Crystal & Space group & Case & Theory & Theoretical direct band gap [eV] \\
\hline
Mg2Cd3STe4(010) surface & Cm & t_film = 9.0 Å & HISS+SOC & 2.826 \\